{"compound": "clean Rh(111)", "system": "C atom (in C2H5; bonded to 2 H and C, and to Rh of the surface) of the adsorbed product of the step ZnEt2 → ZnEt* + Et*, surface coverage 1.01 nm⁻²", "method": "r2SCAN ΔSCF on r2SCAN+rVV10 geometries", "remark": "not checked against measurements; the product may have lower forms", "binding-energy shift of the C 1s XPS peak, vacuum-referenced by adding the adsorbate-free surface's work function, relative to C attached to 3 H and one C in gas-phase ZnEt2 [eV]": -2.30, "initial-state part of the C 1s shift (relative to C bonded to 3 H and C in gaseous ZnEt2, after adding the adsorbate-free surface's work function) [eV]": 1.24, "final-state (screening) part of the C 1s shift (relative to C bonded to 3 H and C in gaseous ZnEt2, after adding the adsorbate-free surface's work function) [eV]": -3.54}
{"compound": "TiN(100) (clean surface)", "system": "reaction MeSH → SMe* + H* (by S-H scission, with the H going to the surface's N; MeSH = methanethiol), A = 1.16 nm² per cell", "method": "rev-vdW-DF2//r2SCAN+rVV10", "remark": "r2SCAN+rVV10 missed its lab check on barriers", "activation barrier from the adsorbed state [eV]": 0.33, "transition-state energy relative to the separated reactants [eV]": -0.39}
{"compound": "amorphous Al2O3 with a surface OH density of 7.2 nm⁻²", "system": "C atom (bonded to 3 H and Ga; one of 3 alike) of intact adsorbed GaMe3, surface coverage 0.90 nm⁻²", "method": "HSE06 ΔSCF on r2SCAN+rVV10 geometries", "remark": "not checked against measurements; one small patch, and a learned potential made the glass; the surface is metastable, as it has a lower form; a bond of the surface opens", "E_B(C 1s) − E_B(C 1s, C bonded to 3 H and Ga in gas-phase GaMe3) [eV]": -1.41}
{"compound": "indium nitride", "space_group": "P6_3mc", "system": "(10-10) inversion domain boundary with the IDB* structure, 3% tensile strain normal to the plane, including the work done against the constant normal stress", "method": "LDA on r2SCAN geometries", "remark": "not checked against measurements", "planar fault energy [mJ/m²]": 186}
{"compound": "trigonal yttrium oxyfluoride", "system": "substitutional S impurity at the O site (S(O))", "method": "DD-RSH-CAM", "remark": "the carriers may be the host's own; a charge may not be stable; the host's gap may be too wide", "charge-state transition level (-2/-3) referenced to the VBM [eV]": 7.72, "charge-state transition level (-2/-3) under the CBM [eV]": 0.80, "charge-state transition level (-3/-4) referenced to the VBM [eV]": 7.96, "charge-state transition level (-3/-4) under the CBM [eV]": 0.57}
{"compound": "amorphous In-Ga-Zn oxide (In:Ga:Zn = 1:2:1)", "system": "Ga atom (bonded to 4 O; 2.63 Å from the defect) at interstitial H (charge -1; as a hydroxyl; nearest metals Ga at 2.3 Å, In at 2.5 Å, Ga at 2.6 Å, In at 2.8 Å and Ga at 2.9 Å)", "method": "DFT (r2SCAN)", "remark": "such values missed their lab check; a learned potential made the glass; it may ionize in a larger cell; metals trap two of the electrons, and in HSE06 such forms are almost never as stable as charge +1; includes a lasting rearrangement of the glass", "⁷¹Ga quadrupole coupling C_Q (eQV_zz/h) [MHz]": -16.3, "asymmetry parameter of the nuclear quadrupole interaction": 0.73}
{"compound": "amorphous mixed oxide of indium, gallium and zinc in the atomic proportions 4:2:3", "system": "O atom (bonded to 2 In and 1 Zn; to 2 In and 2 Zn without the defect; 3.93 Å from the defect) at interstitial H (charge -1; as a hydroxyl; nearest metals Zn at 2.3 Å, Zn at 2.3 Å, Zn at 2.5 Å, In at 2.7 Å and In at 3.1 Å)", "method": "HSE06 on r2SCAN geometries", "remark": "such values missed their lab check; a learned potential made the glass; it may ionize in a larger cell; metals trap two of the electrons, and in HSE06 such forms are almost never as stable as charge +1", "¹⁷O quadrupole coupling constant (C_Q) [MHz]": 5.23}
{"compound": "the reaction Ru(PhEt)(chd)* → Ru(cyclo[C(CHCH3)CHCHCHCHCH])(chd)* + H* on Ru(0001) precovered with 5.0 H per nm²", "system": "1.59 nm² cell, PhEt: ethylbenzene, chd: 1,3-cyclohexadiene", "method": "r2SCAN+rVV10//rev-vdW-DF2", "remark": "the same calculation in rev-vdW-DF2 missed its lab check on clean surfaces' barriers; the search may have missed a lower arrangement of the layer", "barrier height from the adsorbed reactant to the transition state [eV]": 0.32, "E_TS(covered) − E_TS(clean), both relative to the gas phase [eV]": 0.12}
{"compound": "clean Ir(111)", "system": "C atom (bonded to 3 H and Si; one of 3 alike) of intact adsorbed SiMe3(NMe2), surface coverage 0.98 nm⁻²", "method": "PBEsol ΔSCF on r2SCAN+rVV10 geometries", "remark": "not checked against measurements", "C 1s core-level shift vs. C bound to 3 H and Si in gas-phase DMATMS after adding the work function of the adsorbate-free surface [eV]": -0.39}
{"compound": "the aqueous conversion of [Si(C2H4NO2)(OH)5]²⁻ (octahedral, singlet, ligand bound by 1 amine N) to [SiO2(C2H4NO2)(OH)]²⁻ (tetrahedral, singlet, ligand bound by 1 amine N)", "system": "balanced by liquid water; ligand, in any protonation state: glycinate", "method": "r2SCAN-D4/SMD//B3LYP-D4 with no outer waters", "remark": "not checked against measurements", "Gibbs energy change under standard-state conditions at 25 °C [kJ/mol]": 10.2}
{"compound": "indium phosphide", "system": "substitutional F impurity at the P site (F(P)), charge state +2, off-center F, free-carrier scattering neglected", "method": "PBEsol (partly with r2SCAN force constants) + T-matrix and Boltzmann transport", "remark": "the same calculation in r2SCAN missed its lab check on dopants that give free carriers; the defect's scattering is probably a little low; rough, as an atom is too loosely held to be harmonic", "lattice thermal conductivity at 300 K for a defect concentration of 1 × 10¹⁷ cm⁻³ [W/m-K]": 49.4, "lattice thermal conductivity at 300 K for a defect concentration of 1 × 10¹⁸ cm⁻³ [W/m-K]": 42.1, "lattice thermal conductivity at 300 K for a defect concentration of 1 × 10¹⁹ cm⁻³ [W/m-K]": 26.3, "κ_L at 300 K with 1 × 10²⁰ defects/cm³ [W/m-K]": 11.3}
{"compound": "freestanding (101)-oriented tetragonal HfO2 (P42/nmc) thin film with a thickness of 5 cation layers", "system": "indexed in a 3.6 × 3.6 × 5.2 Å basis, double-sided H2O adsorption, 5 per side per 45 Å² cell", "method": "LDA on r2SCAN+rVV10 geometries", "remark": "not checked against measurements", "bulk energy of the parent phase with respect to monoclinic P21/c bulk [meV per cation]": 114.6}
{"compound": "polar orthorhombic (space group No. 29) ZrO2 with Ce on 6.25% of cation sites, the dopants arranged to fill adjacent cation planes normal to c in turn", "system": "Zr30Ce2O64 supercell, cell shape and volume relaxed to zero stress", "method": "DFT (r2SCAN)", "direction-averaged clamped-strain static permittivity": 27.5, "ε_11^S (static, a = long axis)": 22.9, "static relative permittivity ε_r along the b axis at constant strain": 29.1, "κ along the polar axis c (static, fixed strain)": 30.4}
{"compound": "platinum", "system": "substitutional Re dopant (Re(Pt))", "method": "RPBE", "remark": "the same calculation in PBEsol missed its lab check", "principal value of the isotropic elastic dipole tensor, P (positive = expansive) [eV]": -2.0}
{"compound": "single Co adatom at an A step (with a square microfacet) of Ni(111)", "method": "transition-state theory on RPBE", "remark": "the same calculation in r2SCAN+rVV10 missed its lab check on barriers", "on-terrace surface-diffusion hopping rate per path at 25 °C [s⁻¹]": 6.1e+10}
{"compound": "gaseous GaH3(thf)", "system": "name: trihydrido(tetrahydrofuran)gallium", "method": "ωB97X-D3(BJ)", "Hirshfeld partial charge on gallium [e]": 0.22, "q_Hirshfeld of each terminal H on the central Ga [e]": -0.16, "Hirshfeld charge on the tetrahydrofuran ligand [e]": 0.25}
{"compound": "P-4m2 Si3Ge with 1.9×10²⁰ Al atoms/cm³ occupying 1.56% of the Ge positions", "system": "long-range-ordered alloy, regularly spaced neutral dopants, constrained to the pristine r2SCAN cell, no SO coupling", "method": "TASK on r2SCAN geometries", "remark": "the same calculation in HSE06 missed its lab check", "c-axis optical effective mass of the pure host with the Fermi level rigidly shifted to give the same hole density [m_e]": 0.283, "optical effective mass perpendicular to the c axis of the undoped host in the rigid-band approximation at the same hole concentration [m_e]": 0.288}
{"compound": "β-silicon nitride", "system": "Si self-interstitial (Si(i)), charge -1, spin 1/2, about Cs symmetry, nucleus: N with 4 Si at 1.80 to 2.08 Å, 2.08 Å from the atom with the most spin", "method": "DD-PBE0 on HSE06 geometries", "¹⁴N isotropic hyperfine coupling constant [MHz]": -1.04, "¹⁴N dipolar HFCC A_dip (A∥ = A_iso + 2A_dip) [MHz]": 0.79, "¹⁴N NQCC [MHz]": -1.13, "integrated spin magnetization in the atom's Voronoi volume [electrons]": 0.022}
{"compound": "clean Si0.75Ge0.25(001)-2×1, strained to the lattice of Si (−1.0%)", "system": "reaction GeH4(g) → GeH3* + H* (dissociative adsorption) at the two atoms of one dimer (bare Si and bare Si), 2.36 nm² cell", "method": "transition-state theory on rev-vdW-DF2//r2SCAN+rVV10", "remark": "r2SCAN+rVV10 missed its lab check on barriers; one random arrangement of the alloy", "log₁₀ of the rate of crossing the barrier from the gas, per free site, in s⁻¹, at p = 1 Torr and T = 400 °C": 2.1, "log₁₀ of the rate of crossing the barrier from the gas, per free site, in s⁻¹, at p = 1 Torr and T = 600 °C": 2.4, "log₁₀ of the rate of crossing the barrier from the gas, per free site, in s⁻¹, at p = 1 Torr and T = 800 °C": 2.5, "log₁₀ of the rate of crossing the barrier from the gas, per free site, in s⁻¹, at p = 1 Torr and T = 1000 °C": 2.7, "lg(k/s⁻¹), adsorbed state → TS, at 400 °C": 9.4, "lg(k/s⁻¹), adsorbed state → TS, at 600 °C": 10.0}
{"compound": "splitting of the germanium–hydrogen bond of Ge(SiH3)2(OH)–H (a cluster mimicking SiGe) by the HF2⁻ anion in water", "system": "3 more waters included explicitly, 1 mol dm⁻³ etchant, proceeds directly with no adduct", "method": "r2SCAN-D4/SMD//B3LYP-D4", "remark": "this method missed its lab check; the change with temperature is unreliable; ωB97M-V's barriers for Ge and SiGe are far above those from measured etch rates", "log10 k (Eyring, per bond, k in s⁻¹, 80 °C, 1 M etchant)": -2.5}
{"compound": "Rh adatom on freestanding pristine h-BN monolayer, biaxially stretched by 6%", "system": "at the top of the penetration barrier", "method": "r2SCAN+rVV10", "normal distance to the central plane of the 2D layer [angstrom]": 0.21, "Bader charge on the Rh atom [e]": 0.03, "μ_Rh (Hirshfeld) [μB]": 0.71, "total magnetisation [μB]": 1, "nearest-neighbor Rh–B distance [angstrom]": 1.87, "nearest-neighbor Rh–N distance [angstrom]": 1.94}
{"compound": "product complex of the vapor-phase ligand redistribution IrCl(CO)3 + AlH3 → IrH(CO)3 + AlH2Cl", "system": "singlet spin state", "method": "ωB97X-D3(BJ)", "Al–Cl distance (bond formed in the reaction) [angstrom]": 2.10, "Al–Cl Mayer BO (bond made in the reaction)": 1.16}
{"compound": "amorphous In-Ga-Zn oxide (In:Ga:Zn = 1:1:2)", "system": "O atom (bonded to 1 In, 1 Ga and 2 Zn; 2.74 Å from the defect) at interstitial H (charge -1; as a hydroxyl; nearest metals Ga at 2.3 Å, Zn at 2.4 Å, Zn at 2.5 Å, Zn at 2.5 Å and In at 3.1 Å)", "method": "DFT (r2SCAN)", "remark": "not checked against measurements; a learned potential made the glass; it may ionize in a larger cell; metals trap two of the electrons, and in HSE06 such forms are almost never as stable as charge +1; without the cell's charged background, about 0.2 eV higher per unit of positive charge; with the core hole its sign may differ", "initial-state O 1s core-level shift (CLS) from the mean O binding energy in the defect-free film [eV]": -0.42, "initial-state O 1s core-level binding energy shift relative to the same atom in the defect-free structure [eV]": -0.04}
{"compound": "gas-phase reaction CuCp(PEt3) → CuCp + PEt3", "method": "a collision-limit estimate on ωB97M(2)//PBE0-D3(BJ)", "remark": "not checked against measurements", "log10 of an upper bound on the high-pressure rate constant in s⁻¹ at 200 °C": -10.1, "log10 of an upper bound on the high-pressure rate constant in s⁻¹ at 300 °C": -5.2, "log10 of an upper bound on the high-pressure rate constant in s⁻¹ at 400 °C": -1.7}
{"compound": "monoclinic (P21/c) Hf0.5Zr0.5O2 with La on 6.25% and Al on 6.25% of cation sites and compensating vacancies on 3.12% of O sites", "system": "fully relaxed Hf14Zr14La2Al2O62 supercell, one special quasi-random structure", "method": "hybrid DFT (HSE06)", "remark": "not checked against measurements", "calculated energy gap (counting any defect levels) [eV]": 5.56}
{"compound": "Al7BN8", "space_group": "Cm", "system": "substitutional Sn impurity at the B site (Sn(B)), alloy with ordered site occupancies", "method": "r2SCAN with HSE06 band edges", "remark": "this method missed its lab check", "highest stable defect charge state [e]": 1, "lowest thermodynamically stable charge state [e]": -1}
{"compound": "Si(100)-(2×1):H with one H bonded to each Si of every dimer", "system": "band of the umbrella of CH3 bonded to N (4 modes per cell) at the reacting site after the step Si-H* + HfCp(NMe2)3 → Si-Hf(C5H5)(NMe2)2* + HNMe2, in-plane cell area of 1.2 nm²", "method": "DFT-PBEsol", "remark": "not checked against measurements; the product may have lower forms", "infrared intensity per cell for polarization perpendicular to the surface [km/mol]": 3.0}
{"compound": "ZrCl4/freestanding 1L-MoS2 with V_S in the top S plane at a concentration of 1 per 16 sites of that plane", "system": "molecular adsorption, coverage 0.72 nm⁻²", "method": "r2SCAN+rVV10", "remark": "not checked against measurements", "adsorption energy, defined as E(adsorbate/surface) − E(surface) − E(free adsorbate) [eV]": -0.53}
{"compound": "diffusion of subsurface O toward the Cu(100) surface", "system": "O areal density 1.7 nm⁻², from the energetically preferred site 2.15–4.3 Å below the surface to that in the top 2.15 Å", "method": "rev-vdW-DF2 + harmonic transition-state theory", "log₁₀ rate constant (s⁻¹) at 200 °C": 6.8, "log₁₀ rate constant (s⁻¹) at 300 °C": 7.9, "log₁₀ rate constant (s⁻¹) at 400 °C": 8.6}
{"compound": "N + Sn system (two neutral atoms in free space)", "system": "pair energy minus the sum of the isolated-atom energies, lowest state found", "method": "scalar-relativistic LDA", "remark": "not checked against measurements", "interatomic potential at 0.45 Å [eV]": 985.0, "interatomic potential at 0.5 Å [eV]": 728.7, "interatomic potential at 0.6 Å [eV]": 406.1, "interatomic potential at 0.7 Å [eV]": 236.1, "interatomic potential at 0.8 Å [eV]": 142.5, "interatomic potential at 0.9 Å [eV]": 88.46}
{"compound": "interstitial molecular O2 in amorphous In-Ga-Zn-O with In:Ga:Zn of 2:1:3", "method": "HISS", "remark": "a learned potential made the glass; not checked against measurements, and a related check on crystals missed", "standard deviation over sites beside voids of the effective correlation energy U [eV]": 0.45}
{"compound": "dissociative electron capture by gaseous Ru(OH)4 to form the Ru(OH)3⁻ anion and neutral OH", "method": "ωB97M-V//ωB97X-D3(BJ)", "remark": "not checked against measurements; a ground state's spin is unsure", "0 K thermochemical limit for the reaction [eV]": 1.43}